## bare AlN(10-10) surface, Co atom (bonded to 7 C, and to Al of the surface) of intact adsorbed CoCp(CO)2, coverage 1.08 per nm²
r2SCAN+rVV10 results
d_min(Co–C): 1.66 Å
length of the longest cobalt–carbon bond: 2.11 Å
length of the Co-Al bond to the substrate: 2.73 Å
height h above the top non-H atom of the adsorbate-free slab: 2.3 Å

## bare Mo(110) surface, Co atom (in C11H10Co2O5; bonded to 4 C and Co, and to Mo of the surface) of the adsorbed product of the step CCTBA → CO* + C11H10Co2O5* (CCTBA dissociates at its Co-C bond), coverage 0.89 per nm²
r2SCAN+rVV10 results
remark: the product may have lower forms
d_min(Co–C): 1.75 Å
length of the longest cobalt–carbon bond: 2.00 Å
Co–Co bond length: 2.54 Å
length of the Co-Mo bond to the substrate: 2.70 Å
height h above the top non-H atom of the adsorbate-free slab: 2.3 Å

## bare Rh(111) surface, Co atom (in C5H5Co; bonded to 5 C, and to 3 Rh of the surface) of the adsorbed product of the step Co(C5H5)(CO)* → Co(C5H5)* + CO* (earlier: CoCp(CO)2 dissociates at its bond to CO), coverage 1.01 per nm²
r2SCAN+rVV10 results
remark: may be in another magnetic state; the product may have lower forms
d_min(Co–C): 2.07 Å
length of the longest cobalt–carbon bond: 2.08 Å
shortest Co(adsorbate)–Rh(surface) bond length: 2.38 Å
longest Co–Rh bond length to the surface: 2.42 Å
height h above the top non-H atom of the adsorbate-free slab: 1.8 Å